formula  space group  case  theory  remark  result
H at an interstitial site in amorphous In-Ga-Zn oxide (In:Ga:Zn = 1:1:4 at. ratio)  -  mean over 4 sites with 1 In + 1 Zn around the site, Fermi level at the conduction band minimum, against ½H2  HSE06 hybrid DFT  a learned potential made the glass; not checked against measurements  formation energy (charge -1, counting only the hydride at -1) 0.82 eV
pristine (010) facet of Pnma NiSi (smallest lattice constant b)  -  surface Si atom (bonded to 4 Ni and Si, and to O of the adsorbate; 0.2 Å above the adsorbate-free surface's top heavy atom) beside intact adsorbed OH, 0.89 nm⁻² coverage  r²SCAN on r²SCAN+rVV10 geometries  the thin slab distorts; the surface is metastable, as it has a lower form  Bader charge of Si (ground state) 1.11 e; Bader charge of Si (with the core hole, counting its charge) 0.44 e
a-InGaZnO4 at a low density of 4.75 g/cm³  -  O atom (bonded to 1 In and 2 Ga; 2.45 Å from the defect) at an O vacancy (charge +2; the missing O was bonded to 3 In; nearest metals In at 2.2 Å, In at 2.3 Å, In at 2.6 Å, Ga at 3.3 Å and Zn at 3.7 Å)  r2SCAN meta-GGA  such values missed their lab check; a learned potential made the glass; includes a lasting rearrangement of the glass  quadrupole coupling C_Q of ¹⁷O 3.00 MHz; field-gradient asymmetry η 0.59
Si0.5Ge0.5(100)-2×1 capped with one F per dimer atom  -  etch step F2(g) → F (on a further Ge and a further Si) + F (on the site's own Si), with the surface's Ge-Si parted (the first reaction of F2 near the Si-Ge dimer bond of (*Ge)2(*GeF)SiF), Ge site with initial d(Ge–F) = 1.74 Å and d(Ge–Si) = 2.40, 2.41, 2.46 Å, 1.22 nm² supercell  r²SCAN+rVV10  one random arrangement of the alloy; the saddle may be that of another motion  F-F distance at the transition state (a bond that the reaction breaks) 1.40 Å; lower bound on the transition state's imaginary frequency 67 cm-1
F-43m 3C-SiC with 1.56% Ga occupancy of the C site (7.6×10²⁰ cm⁻³)  -  periodic dopants in charge state q = 0, undoped lattice parameters from r2SCAN, w/o SOC  TASK on r²SCAN geometries  not checked against measurements  band velocity relative to the undoped band's (corrected for the array's band folding, valence band, at the level that one hole per dopant would reach) 0.87; spectral weight kept by the unfolded band (valence band, at the level that one hole per dopant would reach) 78 %; share of the band on Ga (valence band, at the level that one hole per dopant would reach) 0.9 %; share of the band on the replaced atom before doping (valence band, at the level that one hole per dopant would reach) 1.1 %
Gd-Nb co-doped m-HfO2 (P21/c), 12.5 cat% Gd and 12.5 cat% Nb  -  fully relaxed, single Hf24Gd4Nb4O64 SQS  DFT (PBEsol)  not checked against measurements  mean optical permittivity 5.18
h-boron nitride  -  defect pair of a N vacancy and H at an interstitial site, at the measured lattice, charge -1, spin 1/2, about Cs symmetry, nucleus: B with 3 N at 1.42 to 1.43 Å, 2.39 Å from the atom with the most spin  r²SCAN on HSE06 geometries  in a test radical the isotropic part was over 25% off the all-electron value  isotropic ¹¹B hyperfine coupling a 8.73 MHz; axial ¹¹B hyperfine coupling b (A∥ = a + 2b) 3.47 MHz
single-layer GeSe with the SnS-type structure  -  armchair strain: +2%, zigzag axis: fixed, ions relaxed, initial structure: polar  r²SCAN+rVV10  not checked against measurements  2D stress along the armchair axis (positive if tensile) 0.32 N/m; 2D stress along the zigzag axis (positive if tensile) 0.39 N/m
amorphous indium gallium oxide with an atomic In:Ga ratio of 2:1  -  In atom (bonded to 6 O at 2.14 to 2.21 Å), defect-free, melt-quenched sample 2  r²SCAN with semicore states  such values missed their lab check, which had only other elements; a learned potential made the glass  quadrupole coupling C_Q of ¹¹⁵In -100 MHz
the gas-phase dissociative ionization e⁻ + HfEt(NMe2)3 → HfEt(NMe2)2 + NMe2⁺ + 2 e⁻  -  -  PBE0-D3(BJ)//ωB97X-D3(BJ)  not checked against measurements; a ground state's spin is unsure; the ion is taken intact, though it has a lower isomer  thermochemical threshold energy at 0 K 12.74 eV
gaseous OsI4  -  name: osmium tetraiodide  binary-encounter-Bethe (BEB) theory on Hartree-Fock orbitals with an ωB97M-V threshold  not checked against measurements; Hartree-Fock's electronic state may differ from DFT's  electron-impact ionization rate coefficient (Maxwellian electrons, kT = 2 eV) 1.5e-15 m³/s; electron-impact ionization rate coefficient (Maxwellian electrons, kT = 3 eV) 9.9e-15 m³/s; electron-impact ionization rate coefficient (Maxwellian electrons, kT = 5 eV) 5.3e-14 m³/s; electron-impact ionization rate coefficient (Maxwellian electrons, kT = 10 eV) 2.2e-13 m³/s
HZO  P2_1  Si on the O site, ordered alloy, lattice site 2a, coordination shell Zr ×2, Hf ×1, O ×1 at avg. 2.21 Å, μ_i = μ_i(pure element)  HSE06 hybrid DFT  not checked against measurements  formation energy with Fermi level at valence band top (charge +2) 2.23 eV; formation energy with Fermi level at valence band top (charge +1) 6.20 eV; formation energy with Fermi level at valence band top (charge 0) 10.19 eV; formation energy with Fermi level at valence band top (charge -2) 19.46 eV
GaAs  F-43m  shifted antiphase boundary on (110), after sliding sideways from the ideal structure  r2SCAN meta-GGA  -  expansion normal to the fault 0.356 Å
gas-phase dissociative electron attachment e⁻ + GeMe3(SiCl3) → GeMe3 + SiCl3⁻  -  -  ωB97M-V//ωB97X-D3(BJ)  not checked against measurements  thermochemical threshold energy at 0 K 0.35 eV
reaction Ru(tmm)(CO)2* → Ru(tmm)(CO)* + CO* on Ru(10-11)  -  tmm: trimethylenemethane  RPBE//rev-vdW-DF2  -  activation barrier from the adsorbed reactant 0.05 eV
bare Mo(110)  -  Sn atom (bonded to 4 N, and to 2 Mo of the surface) of intact adsorbed Sn(NMe2)4, coverage 0.89 per nm²  r²SCAN+rVV10  at best metastable, as a reacted form is lower  shortest bond length Sn-N 2.07 Å; longest bond length Sn-N 2.31 Å; bond length Sn-Mo (to the surface) 2.91 Å; height above the adsorbate-free surface's top heavy atom 2.6 Å
an isolated pair of neutral Ga and Lu atoms  -  lowest electronic state found, relative to the separate atoms  scalar-relativistic CCSD(T)  not checked against measurements  interaction energy (1 Å apart) 165.2 eV; interaction energy (1.1 Å apart) 105.2 eV; interaction energy (1.2 Å apart) 67.91 eV; interaction energy (1.3 Å apart) 44.38 eV; interaction energy (1.4 Å apart) 29.41 eV; interaction energy (1.5 Å apart) 19.78 eV
an extra Cu atom in amorphous SiOₓ with x = 1.5  -  charge +1, mean over cells  RPA on r²SCAN's orbitals  not checked against measurements; the glass is a bond-switching model; from 1 of 2 cells  change from r2SCAN in the barrier to migrate 10 Å from its lowest site -0.14 eV
In-Ta co-doped m-Hf0.5Zr0.5O2 (P21/c), 3.12 cat% In and 3.12 cat% Ta  -  fully relaxed, single Hf15Zr15InTaO64 SQS  DFT (PBEsol)  not checked against measurements  mean optical permittivity 5.15
In dangling-bond defect (two In–As back bonds, one In–O) in the interfacial region of HfO2 on In-terminated InAs(001)  -  0.3 Å into the InAs from interface 1, the upper cation-terminated (001) face of InAs against HfO2, total charge 0, reaction: In• + HF → In-F + H  r2SCAN meta-GGA  one path at one site in one model; the released atom ends up bonded, not free; not checked against measurements  energy of the initial state relative to the neutral dangling bond alone and HF in the gas -0.18 eV; energy of the transition state relative to the neutral dangling bond alone and HF in the gas 0.22 eV; energy of the final state relative to the neutral dangling bond alone and HF in the gas -0.58 eV; reaction energy from separated reactants to separated products 0.79 eV
NH2/NH-terminated β-Si3N4(10-10) with 4.5 NH2 nm⁻² and 4.5 NH nm⁻²  -  Hf atom (bonded to 4 Cl, and to 2 N of the surface) of intact adsorbed HfCl4, 0.76 nm⁻² coverage  r²SCAN+rVV10  -  shortest bond length Hf-Cl 2.36 Å; longest bond length Hf-Cl 2.47 Å; shortest bond length Hf-N (to the surface) 2.30 Å; longest bond length Hf-N (to the surface) 2.31 Å; height above the adsorbate-free surface's top heavy atom 1.7 Å
amorphous SiO2 film surface with an areal OH density of 4.1/nm²  -  methoxo(methyl)bis(methylcyclopentadienyl)hafnium adsorbed on a full inhibitor layer of bis(dimethylamino)dimethylsilane (bound by SiMe2(NMe2)2 + H* → SiC4H12N* + C2H7N; 2.1 per nm²), A = 1.45 nm², P = 10 Pa  transition-state theory on ωB97M-V//r²SCAN+rVV10  not checked against measurements; one patch of a glass that a learned potential made; the slab has a lower form; with estimated vibrations  log10 of the equilibrium fractional coverage by the intact molecule, ignoring reactions (250 °C) -5.6
polar orthorhombic (Pca21) ZrO2 with Sn on 3.12% of the cation sites  -  0 GPa, one Zr31SnO64 quasirandom supercell, spatially uniform +P to −P switching, cross-plane oxygen motion through Pbcm  DFT (PBEsol)  the same calculation in r2SCAN+rVV10 missed its lab check; real films switch at far lower fields  intrinsic coercive field from the path's steepest slope (forward) 14.2 MV/cm; intrinsic coercive field from the path's steepest slope (backward) 14.2 MV/cm
isolated Ca adatom on R-3m-phase CaSi2(11-20) with Ca/Si termination  -  surface reconstructed within the as-cleaved cell, lowest-energy structure found  RPBE  not checked against measurements; its lowest form is Si vacancy plus Si adatom plus Ca adatom; may include the magnetism of the slab's underside; uses lower magnetic states in which it wasn't relaxed; this form of the face wouldn't be stable in equilibrium  effective formation energy (against the bulk, stoichiometric crystal at 300 °C) 0.50 eV
bare Cu(111)  -  intact adsorbed OH, coverage 1.14 per nm²  r²SCAN on r²SCAN+rVV10 geometries  -  work function with the adsorbate 4.40 eV
gaseous SiF3(O2CH)  -  name: trifluoro(formato)silane  ωB97M-V without VV10//ωB97X-D3(BJ)  not checked against measurements  mean static electronic polarizability 5.92 Å³
α-alumina  -  As on the O site, charge -1, atom: O with 4 Al at 1.78 to 2.20 Å, 2.8 Å from the defect  r²SCAN ΔSCF  such values missed their lab check  core-level O 1s binding-energy shift (relative to the perfect crystal) -1.19 eV; initial-state part of the O 1s shift (relative to the perfect crystal) -0.97 eV; final-state (screening) part of the O 1s shift (relative to the perfect crystal) -0.22 eV
H at an interstitial site in amorphous In-Ga-Zn oxide (In:Ga:Zn = 4:1:1 at. ratio)  -  N = 174 atoms, sample 2  DD-PBE0 + transition-state theory with r²SCAN prefactors  a learned potential made the glass; the activation energy is too high, to judge by measurements  activation energy of the defect's diffusivity (charge +1, 100 to 400 °C) 1.22 eV; log10 of the diffusivity's Arrhenius prefactor in cm²/s (charge +1, 100 to 400 °C) -1.9
OH⁻-induced splitting of SiF3-OSi(OH)2F (SiO2 model cluster) at its Si–O bond under aqueous conditions  -  associative pathway, 3 additional explicit waters, etchant concentration 1 mol/L  ωB97M-V/C-PCM//B3LYP-D4  this method missed its lab check  Gibbs energy barrier at 25 °C (largest rise from the reactants or any minimum reached first) 79.0 kJ/mol; log10 of the Eyring rate per bond in s⁻¹ (25 °C, 1 mol/L of etchant) -1.0
the reaction Ti(NH)Cl* → TiCl* + NH* on N/Ti-terminated TiN(100)  -  -  RPBE//rev-vdW-DF2  this method puts whole depositions too far uphill  reaction energy (each species adsorbed separately) 2.24 eV
gallium phosphide  -  Hf on the Ga site  HSE06 hybrid DFT  spin-orbit coupling matters here, and is left out; less sure for a partly filled d or f shell; this method missed its lab check  transition level above valence band (+1/0) 1.56 eV; transition level below conduction band (+1/0) 0.70 eV; transition level above valence band (0/-1) 2.10 eV; transition level below conduction band (0/-1) 0.16 eV
pentatitanium trisilicide  P6_3/mcm  Cu on the Si site, chemical potentials bounded by the elemental phases or spontaneous vacancy formation, competing compounds not considered  PBEsol on r²SCAN geometries  not checked against measurements  solution energy (Ti-rich, Cu from bulk Cu) 0.06 eV; solution energy (Si-rich, Cu from bulk Cu) 2.30 eV